| Crystal | System | Theory | Remark | Result |
|---|---|---|---|---|
| sublimation Al(tmeda)H3(s) → Al(tmeda)H3(g) | one-dimensional polymer, space group P21/c, primitive-cell Z = 4 | r2SCAN+rVV10//rev-vdW-DF2 | the same calculation in rev-vdW-DF2 missed its lab check on differences between like compounds | static sublimation energy (no vibrations) 125.5 kJ/mol; sublimation enthalpy at 298 K 118.2 kJ/mol |
| elementary step NHN* + * → N2* + H* on Ru(0001) | - | harmonic transition-state theory on optB88-vdW//rev-vdW-DF2 | the same calculation in rev-vdW-DF2 missed its lab check on barriers | log10 of the forward rate constant in s⁻¹ (200 °C) 5.5; log10 of the forward rate constant in s⁻¹ (300 °C) 6.9; log10 of the forward rate constant in s⁻¹ (400 °C) 8.0; log10 of the backward rate constant in s⁻¹ (300 °C, per site at unit coverages) -2.5 |